crystal & symmetry & system & theory & remark & result \\
\hline
the aqueous equilibrium [Sb(C2H3O2)(OH)2(H2O)] + C2H4O2 ⇌ [Sb(C2H3O2)2(OH)(H2O)] + H2O & - & ligand, in any protonation state: acetate & ωB97M-V/C-PCM//B3LYP-D4 with no outer waters & not checked against measurements, and ωB97M-V/SMD's mean absolute error on binding constants is 9.3 log units & log10 of the equilibrium constant at 25 °C -2.4 \\
V$_2$N & #162 & In interstitial migration & optB86b-vdW on r²SCAN geometries & not checked against measurements & migration barrier (within the (001) plane) 2.08 eV; upper bound on the migration barrier (in all three dimensions) 3.09 eV; solution energy at the highest saddle (against bulk In) 9.47 eV \\
interstitial C near the interface of nitrided SiO2 on 4H-SiC(11-20) & - & 2.3 Å into the 4H-SiC from interface 2, bonded to 1 C + 1 N + 1 Si at charge +2, bonded to 4 Si at charge -1 & TASK & one site in one model; shallow levels aren't counted; the defect moves or rebonds away from this site; its depth differs with its charge & stable charge with the Fermi level at the VBM of 4H-SiC 1 e; stable charge with the Fermi level at the CBM of 4H-SiC -1 e \\
amorphous oxide of In and Ga in the atomic ratio 1:5 & - & O atom (bonded to 1 In and 2 Ga; 3.92 Å from the defect) at an O vacancy holding one H (charge -1; as H on metal; the missing O was bonded to 1 In and 2 Ga; nearest metals Ga at 1.3 Å, Ga at 1.8 Å, In at 2.4 Å, Ga at 3.1 Å and Ga at 3.6 Å) & DFT-r2SCAN & not checked against measurements; a learned potential made the glass; the structure isn't a minimum in HSE06; it may ionize in a larger cell; metals trap two of the electrons, and in HSE06 such forms are almost never as stable as charge +1; without the cell's charged background, about 0.2 eV higher per unit of positive charge; with the core hole its sign may differ & initial-state O 1s binding-energy shift (relative to its element's mean in the defect-free film) 0.28 eV; initial-state O 1s binding-energy shift (relative to the same atom without the defect) -0.03 eV \\
trimethylsilylated α-cristobalite SiO$_2$(101) (2.4 OSiMe3/nm², 2.4 OH/nm²) & - & Cl atom (bonded to Ta; Cl-Ta 2.26 Å) of intact adsorbed TaCl5, θ = 0.61 nm⁻² & PBEsol ΔSCF on r²SCAN+rVV10 geometries & not checked against measurements; one of several forms of this termination & core-level Cl 2p3/2 binding-energy shift (relative to Cl bonded to Ta in gaseous TaCl5, a mean over 5 such atoms) -1.38 eV \\
Cu & #225 & brittle cleavage on a (100) plane containing an interstitial oxygen layer, O areal density 3.92 nm⁻², i.e. 1 per 4 in-plane primitive cells, uncharged cell, interlayer spacing 1.79 Å at the cut & DFT-r2SCAN & - & traction (at a rigid opening of 0.25 Å) 14.0 GPa; traction (at a rigid opening of 0.45 Å) 17.0 GPa; traction (at a rigid opening of 0.5 Å) 17.1 GPa; traction (at a rigid opening of 0.65 Å) 16.4 GPa; traction (at a rigid opening of 0.9 Å) 13.7 GPa; traction (at a rigid opening of 1.4 Å) 8.48 GPa \\
IrO$_2$ & #136 & I at an interstitial site, in equilibrium with HI and H$_2$ at 1 bar each, compound phases excluded & DFT-r2SCAN & not checked against measurements; the small cell strains the interstitial, raising its energy & log10 of the solubility in I atoms per host atom (100 °C) -123.8; log10 of the solubility in I atoms per host atom (400 °C) -71.2; log10 of the solubility in I atoms per host atom (800 °C) -46.7 \\
surface reaction AlI$_3$_ad → AlI$_2$_ad + I_ad on Al-terminated Al$_3$Ti(110) in the presence of 17.9 coadsorbed Ti per nm² & - & lateral cell area: 1.4 nm² & harmonic transition-state theory on r²SCAN+rVV10//rev-vdW-DF2 & the same calculation in rev-vdW-DF2 missed its lab check on clean surfaces' barriers; the surface itself rearranges; the program warned about an electronic state; the saddle is mainly another motion than the bond's breaking; may be too fast, as any rise to the separated fragments isn't counted; further bonds break past the saddle & log10 of the reaction probability per collision from the gas (300 °C) 0.0 \\
bare CoSi2(111), ending in a Si-Co-Si trilayer & - & I atom (bonded to Si) of intact adsorbed SiI4, coverage 0.91 per nm² & r²SCAN on r²SCAN+rVV10 geometries & at best metastable, as a reacted form is lower; a charge-transfer final state, so the main line may lie higher & Bader charge of I (with the core hole, counting its charge) 0.02 e; adsorbate's gain of Bader electrons with the core hole (which overstates the charge transfer) 0.78 \\
Sc(Me-amd)Cp2 adsorbed on Al/Sc-terminated Al3Sc(111) precovered with 2.5 CH3CH(CH2)CH3 per nm² & - & 2.03 nm² cell, Me-amd: N,N'-dimethylacetamidinate & rev-vdW-DF2 & - & shortest bond from adsorbate C to surface Sc 2.54 Å; longest Sc-N bond length within the adsorbate 2.17 Å; longest C-N bond length within the adsorbate 1.45 Å; longest Sc-C bond length within the adsorbate 2.57 Å; longest C-C bond length within the adsorbate 1.50 Å \\
amorphous oxide of In and Ga in the atomic ratio 1:1 & - & O atom (neighbours Ga at 1.89 Å (which has 4 O), Ga at 1.89 Å (4 O), Ga at 1.98 Å (5 O)), sample 7, generated by quenching, no defect introduced, smeared by 1 eV, energy axis anchored to the peak position measured for ZnO & r²SCAN with a full core hole & not checked against measurements; a learned potential made the glass & peak cross-section of the O K-edge absorption (1st of 2 peaks) 1.29 Mb; peak cross-section of the O K-edge absorption (2nd of 2 peaks) 0.93 Mb \\
wurtzite AlN & - & C incorporated on the N sublattice adjacent to Ga incorporated on the Al sublattice, ground-state structure at each charge state q & DD-r²SCAN & not checked against measurements & lowest principal value of the elastic dipole (positive if it expands the crystal) (charge +1, Fermi level at the valence band top) 3.3 eV; middle principal value of the elastic dipole (positive if it expands the crystal) (charge +1, Fermi level at the valence band top) 9.3 eV; highest principal value of the elastic dipole (positive if it expands the crystal) (charge +1, Fermi level at the valence band top) 12.6 eV \\